formula  space group  system  functional  result
PbSb2O6-type CaSb2O6  P-31m  O vacancy, in the growth that favours it most  r2SCAN with HSE06 band edges  formation energy with Fermi level in mid gap 1.76 eV
monoclinic stannous monofluorophosphate (SnPO<sub>3</sub>F)  P2<sub>1</sub>/c, #14  (121) surface plane, terminated by 2 O, with O beneath, from the bulk band edges  r2SCAN+rVV10  electron affinity 2.96 eV
rhombohedral perovskite lanthanum aluminium oxide  -  Mg<sub>Al</sub>-F<sub>O</sub> complex  r²SCAN  binding energy (positive if they attract) (F_O(+1) + Mg_Al(-1) → F_O–Mg_Al(0)) 0.41 eV
LiAlSi2O6  C2/c  Si on Al's site  DD-RSH-CAM  transition level above valence band (+1/-1) 7.72 eV; transition level below conduction band (+1/-1) 2.24 eV
Ni2FeSe6  C2/m  -  r2SCAN+rVV10  volume 18.5 Å³/atom
cubic red copper oxide (Cu<sub>2</sub>O)  Pn-3m, #224  Mg<sub>Cu</sub>-Mg<sub>Cu</sub> complex  HSE  net spin moment (charge +2) 0 μB
romarchite (tin(II) oxide)  -  v<sub>Sn</sub>-N<sub>O</sub> complex  r²SCAN  transition level above valence band (-1/-3) -0.07 eV
tetragonal Cu2 Ga1 Te4 Zn1(101) surface  I-42m, #121  Te-terminated, with Cu, Te and Ga beneath  r2SCAN+rVV10  work function 5.38 eV